Simulation summary

According to DD-PBE0, interstitial H in amorphous In-Sn-O with an In/Sn atomic ratio of 5/1 (EF at the CBM, referenced to ½H2) (remark: a learned potential made the glass; the activation energy is too high, to judge by measurements on In-Ga-Zn oxides) has a standard deviation across samples of the minimum formation energy plus long-range diffusion barrier, charge +1 of 0.07 eV.